Relaxed structures from a DFT study of atomic Cl adsorbed on Si-terminated C54-TiSi2(111) precovered with 10.3 CH3 per nm²

They can include metastable forms and reference structures, such as a clean host or a free molecule. Learned potentials proposed many of the starting structures, and made any amorphous part.

A slab (C14ClH42Si48Ti24), relaxed in rev-vdW-DF2 with the first 30 atoms held:
129
Lattice="11.8869 0 0 -3.2621 11.4608 0 0 0 25" pbc="T T F"
Si 0.07 2.651 6
Si 6.014 2.651 6
Si 2.945 6.471 6
Si 8.889 6.471 6
Si -0.123 10.292 6
Si 5.82 10.292 6
Si 3.042 1.896 6.934
Si 8.986 1.896 6.934
Si -0.026 5.716 6.934
Si 5.917 5.716 6.934
Si 2.849 9.536 6.934
Si 8.792 9.536 6.934
Ti 5.072 0.384 7.256
Ti 11.016 0.384 7.256
Ti 2.004 4.204 7.256
Ti 7.947 4.204 7.256
Ti -1.065 8.024 7.256
Ti 4.879 8.024 7.256
Ti -0.968 3.448 8.19
Ti 4.975 3.448 8.19
Ti 1.907 7.269 8.19
Ti 7.85 7.269 8.19
Ti -1.162 11.089 8.19
Ti 4.782 11.089 8.19
Si 1.062 1.936 8.512
Si 7.005 1.936 8.512
Si 3.937 5.757 8.512
Si 9.88 5.757 8.512
Si 0.868 9.577 8.512
Si 6.812 9.577 8.512
Si 9.977 1.152 9.448
Si 6.902 5.025 9.39
Si 3.813 8.842 9.399
Si 3.982 1.244 9.475
Si 0.947 4.976 9.484
Si -2.159 8.84 9.473
Si 8.838 3.417 9.635
Si -0.178 7.24 9.711
Si 5.786 7.3 9.667
Si 2.715 11.086 9.659
Si 8.725 11.062 9.847
Si 2.956 3.466 9.867
Si -0.123 2.577 10.642
Si 5.875 2.637 10.613
Si 8.732 6.462 10.567
Si -0.261 10.301 10.564
Si 5.712 10.321 10.602
Si 2.869 6.578 10.775
Ti 7.896 1.1 10.933
Ti 4.933 5.121 10.907
Ti 1.802 8.866 10.934
Ti -1.084 4.93 11.146
Ti 1.998 1.148 11.181
Ti 7.713 8.75 11.164
Ti 4.929 0.446 11.798
Ti 7.729 4.19 11.765
Ti -1.312 7.983 11.893
Ti 4.768 8.021 11.86
Ti 10.812 0.307 11.968
Si 9.652 2.601 12.147
Si 0.814 6.666 12.146
Si 3.687 10.291 12.064
Ti 2.355 4.354 12.245
Si 6.745 6.46 12.617
Si 4.993 3.469 12.732
Si -0.659 10.455 12.825
H 7.654 1.22 12.986
Si 9.199 5.94 13.028
Si 6.111 9.859 13.091
C 6.88 0.425 13.202
Si 3.245 1.998 13.225
Cl 0.183 4.09 13.285
Si 8.951 9.666 13.336
H 5.941 1.034 13.389
Si 0.931 0.583 13.467
H 7.472 3.378 13.656
H 2.684 7.793 13.735
H 10.29 0.801 13.945
C 9.936 1.874 13.91
H 4.345 7.154 13.87
C 0.127 7.257 13.87
H -0.756 7.963 13.878
H 1.464 9.496 13.853
C 6.413 3.424 14.036
C 0.772 10.304 14.106
H 7.136 0.079 14.215
H 1.355 11.222 14.262
H 8.953 1.821 14.404
H -0.211 6.373 14.409
C 3.377 7.271 14.403
H 10.621 2.446 14.541
C 6.723 6.856 14.534
H 0.874 7.773 14.477
H 6.375 2.539 14.69
H 6.339 4.307 14.67
H 7.479 7.628 14.697
Si 2.916 5.436 14.769
C 9.414 5.43 14.887
H 5.78 7.246 14.921
H 10.348 4.86 14.972
C 5.756 10.051 14.989
C 3.523 1.826 15.13
H 0.317 10.072 15.086
H 8.599 4.761 15.199
H 7.005 5.997 15.151
C 9.108 9.272 15.226
H 4.691 9.841 15.168
C 0.687 0.987 15.331
H 3.563 7.894 15.295
H 4.562 2.089 15.371
H 9.142 8.195 15.43
H 5.992 11.053 15.377
H 3.334 0.826 15.532
H 0.735 2.071 15.507
H 11.583 0.631 15.64
H 9.461 6.27 15.594
H 6.328 9.314 15.565
H -1.825 9.694 15.577
H 2.877 2.531 15.667
H 0.472 5.187 15.691
H 5.297 5.256 15.808
H 8.317 9.718 15.842
H 1.427 0.5 15.976
C 4.264 5.059 16.092
C 1.489 5.342 16.063
H 4.202 4.038 16.489
H 1.719 4.5 16.737
H 1.494 6.256 16.683
H 4.033 5.744 16.928

A slab (C14ClH42Si48Ti24), relaxed in rev-vdW-DF2 with the first 30 atoms held:
129
Lattice="11.8869 0 0 -3.2621 11.4608 0 0 0 25" pbc="T T F"
Si 0.07 2.651 6
Si 6.014 2.651 6
Si 2.945 6.471 6
Si 8.889 6.471 6
Si -0.123 10.292 6
Si 5.82 10.292 6
Si 3.042 1.896 6.934
Si 8.986 1.896 6.934
Si -0.026 5.716 6.934
Si 5.917 5.716 6.934
Si 2.849 9.536 6.934
Si 8.792 9.536 6.934
Ti 5.072 0.384 7.256
Ti 11.016 0.384 7.256
Ti 2.004 4.204 7.256
Ti 7.947 4.204 7.256
Ti -1.065 8.024 7.256
Ti 4.879 8.024 7.256
Ti -0.968 3.448 8.19
Ti 4.975 3.448 8.19
Ti 1.907 7.269 8.19
Ti 7.85 7.269 8.19
Ti -1.162 11.089 8.19
Ti 4.782 11.089 8.19
Si 1.062 1.936 8.512
Si 7.005 1.936 8.512
Si 3.937 5.757 8.512
Si 9.88 5.757 8.512
Si 0.868 9.577 8.512
Si 6.812 9.577 8.512
Si 9.978 1.155 9.449
Si 6.902 5.021 9.388
Si 3.815 8.847 9.399
Si 3.977 1.249 9.478
Si 0.941 4.976 9.479
Si -2.16 8.844 9.468
Si 8.839 3.417 9.635
Si -0.175 7.242 9.706
Si 5.781 7.293 9.661
Si 2.716 11.088 9.661
Si 8.725 11.064 9.844
Si 2.953 3.472 9.887
Si 8.741 6.456 10.548
Si -0.121 2.583 10.644
Si 5.876 2.636 10.616
Si -0.259 10.302 10.574
Si 5.708 10.32 10.598
Si 2.881 6.584 10.784
Ti 7.901 1.101 10.942
Ti 4.934 5.115 10.904
Ti 1.806 8.867 10.934
Ti 1.997 1.146 11.197
Ti -1.085 4.937 11.152
Ti 7.703 8.733 11.158
Ti 4.931 0.448 11.797
Ti 7.733 4.189 11.764
Ti 4.786 8.031 11.848
Ti -1.314 7.992 11.876
Ti 10.819 0.319 11.964
Si 0.817 6.681 12.129
Si 3.672 10.28 12.078
Si 9.659 2.611 12.153
Ti 2.377 4.378 12.286
Si 6.726 6.446 12.615
Si 5.012 3.485 12.747
Si -0.674 10.441 12.84
H 7.662 1.172 13.031
Si 9.167 5.982 13.017
Si 6.109 9.896 13.074
C 6.858 0.406 13.228
Si 3.259 2.002 13.232
Cl 0.195 4.112 13.308
Si 8.91 9.653 13.317
H 5.931 1.038 13.396
Si 0.93 0.561 13.483
H 7.497 3.253 13.583
C 0.086 7.261 13.834
H -0.802 7.962 13.836
H 10.313 0.815 13.947
C 9.959 1.888 13.913
H 1.449 9.485 13.861
C 6.469 3.424 14.017
H 4.259 7.248 13.951
H 2.589 7.816 14.075
C 0.749 10.283 14.127
H 7.079 0.041 14.243
H -0.259 6.361 14.337
H 1.325 11.203 14.291
H 8.981 1.837 14.417
H 10.651 2.459 14.537
C 6.442 6.689 14.535
H 0.806 7.771 14.477
H 6.513 4.338 14.609
C 3.359 7.242 14.596
H 6.395 2.572 14.712
H 6.163 7.714 14.787
Si 2.888 5.394 14.862
C 9.411 5.495 14.88
H 5.622 6.047 14.862
H 10.331 4.9 14.955
C 5.753 10.112 14.972
C 3.535 1.807 15.134
H 7.323 6.428 15.129
H 0.29 10.036 15.102
H 8.586 4.855 15.225
C 8.93 9.137 15.172
H 4.769 9.678 15.206
H 5.756 11.169 15.273
C 0.699 0.946 15.351
H 4.58 2.043 15.384
H 8.321 8.245 15.354
H 3.319 0.81 15.525
H 0.798 2.022 15.547
H 3.632 7.767 15.529
H -1.92 8.893 15.456
H 9.504 6.353 15.563
H 6.503 9.596 15.583
H 11.576 0.637 15.653
H 2.908 2.522 15.678
H 0.471 5.746 15.848
H 8.59 9.936 15.843
H 5.093 4.327 15.89
H 1.415 0.409 15.984
C 1.443 5.337 16.133
C 4.171 4.821 16.203
H 1.281 4.285 16.425
H 4.449 5.713 16.79
H 3.661 4.132 16.892
H 1.781 5.87 17.039

A slab (C14ClH42Si48Ti24), relaxed in rev-vdW-DF2 with the first 30 atoms held:
129
Lattice="11.8869 0 0 -3.2621 11.4608 0 0 0 25" pbc="T T F"
Si 0.07 2.651 6
Si 6.014 2.651 6
Si 2.945 6.471 6
Si 8.889 6.471 6
Si -0.123 10.292 6
Si 5.82 10.292 6
Si 3.042 1.896 6.934
Si 8.986 1.896 6.934
Si -0.026 5.716 6.934
Si 5.917 5.716 6.934
Si 2.849 9.536 6.934
Si 8.792 9.536 6.934
Ti 5.072 0.384 7.256
Ti 11.016 0.384 7.256
Ti 2.004 4.204 7.256
Ti 7.947 4.204 7.256
Ti -1.065 8.024 7.256
Ti 4.879 8.024 7.256
Ti -0.968 3.448 8.19
Ti 4.975 3.448 8.19
Ti 1.907 7.269 8.19
Ti 7.85 7.269 8.19
Ti -1.162 11.089 8.19
Ti 4.782 11.089 8.19
Si 1.062 1.936 8.512
Si 7.005 1.936 8.512
Si 3.937 5.757 8.512
Si 9.88 5.757 8.512
Si 0.868 9.577 8.512
Si 6.812 9.577 8.512
Si 9.977 1.161 9.448
Si 6.9 5.017 9.372
Si 3.815 8.848 9.398
Si 3.973 1.247 9.484
Si 0.927 4.978 9.478
Si -2.148 8.848 9.47
Si 8.84 3.425 9.643
Si -0.16 7.249 9.719
Si 5.771 7.274 9.654
Si 2.723 11.092 9.666
Si 8.721 11.066 9.838
Si 2.926 3.465 9.913
Si 8.764 6.472 10.531
Si -0.138 2.59 10.64
Si 5.882 2.624 10.618
Si -0.248 10.309 10.573
Si 5.707 10.316 10.596
Ti 4.906 5.063 10.846
Si 2.902 6.594 10.807
Ti 7.908 1.105 10.954
Ti 1.82 8.873 10.956
Ti 7.722 8.738 11.127
Ti 1.995 1.148 11.204
Ti -1.095 4.952 11.192
Ti 4.946 0.439 11.808
Ti 7.725 4.2 11.768
Ti -1.295 7.987 11.885
Ti 4.837 8.035 11.853
Ti 10.828 0.339 11.965
Si 3.699 10.275 12.11
Si 9.65 2.622 12.174
Si 0.84 6.689 12.163
Ti 2.423 4.428 12.349
Si 6.712 6.452 12.299
Si 5.02 3.499 12.752
Si -0.67 10.425 12.838
H 7.663 1.224 13.017
Si 9.073 6.089 13.038
Si 6.138 9.944 13.067
C 6.882 0.435 13.229
Si 3.272 2.006 13.236
Cl 0.187 4.132 13.312
Si 8.901 9.643 13.306
H 5.947 1.053 13.409
Si 0.939 0.544 13.489
H 7.511 3.503 13.713
H 1.467 9.462 13.822
C 9.968 1.894 13.928
C 5.704 6.889 13.909
C 0.133 7.245 13.879
H 4.865 7.633 13.897
H -0.784 7.905 13.886
H 10.32 0.818 13.952
C 6.44 3.505 14.067
C 0.78 10.271 14.092
H 7.131 0.085 14.244
H 5.233 5.958 14.234
H 1.369 11.186 14.239
H 8.993 1.835 14.438
H -0.156 6.342 14.423
H 10.667 2.463 14.548
H 0.867 7.8 14.459
H 2.914 7.922 14.602
H 6.419 2.61 14.708
H 6.339 4.377 14.72
H 6.366 7.277 14.696
C 9.136 5.726 14.937
C 5.774 10.019 14.975
C 3.569 1.738 15.126
H 9.508 4.697 15.067
Si 2.857 5.372 15.143
H 4.705 9.814 15.14
H 0.346 10.039 15.082
C 8.857 9.118 15.157
H 8.276 8.2 15.306
C 0.713 0.898 15.361
H 4.637 1.875 15.354
H 8.13 5.78 15.382
H 6.019 10.999 15.41
H 3.282 0.75 15.491
H 9.799 6.402 15.495
C 2.928 7.279 15.497
H -1.998 8.905 15.486
H 6.336 9.258 15.529
H 0.841 1.966 15.578
H 11.581 0.613 15.653
H 3.014 2.482 15.708
H 8.456 9.897 15.816
H 0.391 5.049 15.869
H 1.41 0.328 15.988
H 3.85 7.511 16.053
H 2.08 7.571 16.139
H 5.203 5.454 16.211
C 1.39 4.81 16.254
H 1.413 3.727 16.45
H 4.565 3.803 16.361
C 4.287 4.862 16.35
H 1.511 5.314 17.229
H 3.91 5.109 17.358

A slab (C14ClH42Si48Ti24), relaxed in rev-vdW-DF2 with the first 30 atoms held:
129
Lattice="11.8869 0 0 -3.2621 11.4608 0 0 0 25" pbc="T T F"
Si 0.07 2.651 6
Si 6.014 2.651 6
Si 2.945 6.471 6
Si 8.889 6.471 6
Si -0.123 10.292 6
Si 5.82 10.292 6
Si 3.042 1.896 6.934
Si 8.986 1.896 6.934
Si -0.026 5.716 6.934
Si 5.917 5.716 6.934
Si 2.849 9.536 6.934
Si 8.792 9.536 6.934
Ti 5.072 0.384 7.256
Ti 11.016 0.384 7.256
Ti 2.004 4.204 7.256
Ti 7.947 4.204 7.256
Ti -1.065 8.024 7.256
Ti 4.879 8.024 7.256
Ti -0.968 3.448 8.19
Ti 4.975 3.448 8.19
Ti 1.907 7.269 8.19
Ti 7.85 7.269 8.19
Ti -1.162 11.089 8.19
Ti 4.782 11.089 8.19
Si 1.062 1.936 8.512
Si 7.005 1.936 8.512
Si 3.937 5.757 8.512
Si 9.88 5.757 8.512
Si 0.868 9.577 8.512
Si 6.812 9.577 8.512
Si 4.032 1.233 9.4
Si 6.911 4.995 9.438
Si 3.781 8.812 9.44
Si 9.927 1.226 9.48
Si 0.964 5.02 9.462
Si -2.16 8.855 9.453
Si 5.766 7.246 9.644
Si 2.716 11.051 9.642
Si 2.912 3.421 9.694
Si -0.144 7.262 9.741
Si 8.632 11.122 9.71
Si 8.922 3.45 9.823
Si -0.219 10.324 10.461
Si 5.644 10.265 10.496
Si 6.062 2.767 10.578
Si -0.015 2.653 10.776
Si 2.823 6.527 10.781
Si 8.77 6.556 10.767
Ti 4.851 4.941 10.945
Ti 7.673 8.828 11.037
Ti 7.831 1.017 11.095
Ti 2.127 1.179 11.098
Ti -1.081 5.057 11.057
Ti 1.794 8.884 11.09
Ti 5.035 0.419 11.757
Ti 4.762 7.99 11.818
Ti 10.715 0.376 11.881
Ti 1.983 4.277 11.919
Ti -1.186 8.124 11.926
Si 4.067 2.742 12.121
Ti 7.981 4.13 12.069
Si 6.714 6.387 12.166
Si -2.331 10.532 12.217
Si 0.764 6.447 12.292
Si 3.607 10.208 12.626
Si 10.61 3.159 12.809
Si 6.065 9.916 12.95
Si -0.039 10.53 12.93
H 1.742 1.548 13.011
Si 6.395 2.231 13.121
C 2.429 2.425 13.217
H 9.288 8.647 13.234
Si 8.902 1.699 13.322
Si 9.772 5.912 13.281
H 1.778 3.252 13.61
H 4.682 6.64 13.593
H 3.278 7.794 13.567
H -0.282 8.428 13.726
C 0.455 7.585 13.813
C 9.262 7.702 13.849
H 11.163 0.356 13.903
C 6.859 5.509 13.922
C -3.039 11.212 13.919
H 7.453 4.553 14.047
H 2.953 2.121 14.136
H 8.188 7.697 14.073
H 1.366 8.122 14.107
H 5.842 5.205 14.19
C 3.813 7.029 14.164
H 0.964 0.394 14.406
C -0.304 3.155 14.479
Si 2.68 5.538 14.485
C 3.158 10.366 14.505
H 0.327 2.265 14.563
H 4.484 3.78 14.636
H 0.321 4.05 14.589
H 8.59 10.382 14.591
H 7.229 6.181 14.707
H 0.091 6.993 14.661
H 2.405 11.139 14.685
H -2.095 7.917 14.791
H 2.746 9.408 14.853
C -0.135 10.617 14.88
C 6.138 2.123 15.04
C 9.798 5.378 15.15
H 4.203 7.514 15.072
Cl 6.34 9.31 15.095
H 4.035 10.572 15.129
H 3.181 0.199 15.232
C 9.09 1.36 15.205
H 5.084 1.896 15.25
H 10.891 3.126 15.323
C 3.803 4.268 15.335
H 9.414 4.361 15.286
H 0.711 10.078 15.322
H -1.066 10.172 15.259
H 10.136 1.125 15.438
H 8.504 0.492 15.523
H 6.736 1.33 15.49
H 6.389 3.07 15.54
H -1.097 5.438 15.615
H 9.136 6.058 15.704
H 8.789 2.228 15.809
H 3.213 3.491 15.849
H 4.401 4.783 16.107
C 1.719 6.013 16.091
H 1.418 7.065 16.171
H 0.838 5.386 16.291
H 2.429 5.82 16.911

A slab (C14H42Si48Ti24), relaxed in rev-vdW-DF2 with the first 30 atoms held:
128
Lattice="11.8869 0 0 -3.2621 11.4608 0 0 0 25" pbc="T T F"
Si 0.07 2.651 6
Si 6.014 2.651 6
Si 2.945 6.471 6
Si 8.889 6.471 6
Si -0.123 10.292 6
Si 5.82 10.292 6
Si 3.042 1.896 6.934
Si 8.986 1.896 6.934
Si -0.026 5.716 6.934
Si 5.917 5.716 6.934
Si 2.849 9.536 6.934
Si 8.792 9.536 6.934
Ti 5.072 0.384 7.256
Ti 11.016 0.384 7.256
Ti 2.004 4.204 7.256
Ti 7.947 4.204 7.256
Ti -1.065 8.024 7.256
Ti 4.879 8.024 7.256
Ti -0.968 3.448 8.19
Ti 4.975 3.448 8.19
Ti 1.907 7.269 8.19
Ti 7.85 7.269 8.19
Ti -1.162 11.089 8.19
Ti 4.782 11.089 8.19
Si 1.062 1.936 8.512
Si 7.005 1.936 8.512
Si 3.937 5.757 8.512
Si 9.88 5.757 8.512
Si 0.868 9.577 8.512
Si 6.812 9.577 8.512
Si 4.026 1.238 9.401
Si 6.909 4.997 9.437
Si 3.764 8.794 9.446
Si 9.921 1.233 9.48
Si 0.964 5.028 9.464
Si -2.168 8.852 9.454
Si 2.72 11.042 9.646
Si 2.908 3.426 9.695
Si 5.765 7.249 9.661
Si -0.146 7.271 9.747
Si 8.631 11.125 9.7
Si 8.92 3.46 9.834
Si 5.613 10.229 10.414
Si -0.219 10.327 10.463
Si 6.067 2.763 10.585
Si -0.01 2.669 10.772
Si 2.824 6.54 10.793
Si 8.763 6.558 10.774
Ti 4.852 4.948 10.941
Ti 7.673 8.836 11.041
Ti 7.821 0.973 11.148
Ti 2.119 1.179 11.109
Ti -1.077 5.067 11.069
Ti 1.79 8.899 11.112
Ti 5.007 0.439 11.725
Ti 4.759 8.009 11.849
Ti 10.779 0.453 11.857
Ti 1.979 4.284 11.927
Ti -1.189 8.125 11.938
Si 4.064 2.755 12.126
Ti 7.959 4.123 12.084
Si 6.7 6.381 12.185
Si -2.33 10.528 12.234
Si 0.766 6.464 12.292
Si 5.876 10.18 12.693
Si 10.63 3.177 12.822
Si 3.444 10.193 12.771
Si -0.025 10.535 12.93
H 1.747 1.531 13.028
Si 6.373 2.201 13.143
C 2.421 2.425 13.221
H 9.29 8.644 13.248
Si 8.907 1.732 13.319
Si 9.751 5.907 13.287
H 4.658 6.571 13.531
H 1.755 3.242 13.609
H 3.308 7.782 13.656
C 0.438 7.577 13.831
H -0.299 8.421 13.751
H 11.149 0.319 13.918
C 6.854 5.484 13.939
C 9.223 7.7 13.861
H 7.421 4.508 14.048
H 8.139 7.702 14.044
C -3.091 11.127 13.952
H 2.953 2.137 14.139
H 1.348 8.112 14.136
H 5.834 5.2 14.218
C 3.857 6.979 14.182
H 0.913 0.246 14.515
C -0.307 3.121 14.509
Si 2.686 5.512 14.505
H 0.319 2.225 14.576
H 8.472 10.266 14.556
H 4.469 3.734 14.681
H 0.323 4.008 14.656
H 7.256 6.128 14.732
H 0.075 6.969 14.667
C 3.283 10.145 14.712
H -2.152 7.905 14.815
C -0.088 10.66 14.875
H 2.673 9.283 15.019
C 6.127 2.079 15.062
H 4.323 7.402 15.087
H 2.806 11.041 15.12
H 3.104 0.252 15.192
C 9.085 1.268 15.178
C 9.801 5.366 15.157
H 4.265 10.015 15.191
H 5.082 1.813 15.273
H 10.873 3.073 15.342
H 9.411 4.351 15.292
H -0.945 10.115 15.297
H 0.831 10.25 15.306
H 8.493 0.374 15.411
H 10.13 1.035 15.418
C 3.786 4.231 15.372
H 6.758 1.316 15.517
H 6.343 3.035 15.562
H -1.085 5.412 15.606
H 9.157 6.046 15.73
H 8.762 2.084 15.841
H 3.183 3.462 15.882
H 4.384 4.738 16.149
C 1.738 6.023 16.109
H 1.422 7.072 16.167
H 0.865 5.39 16.332
H 2.457 5.857 16.927
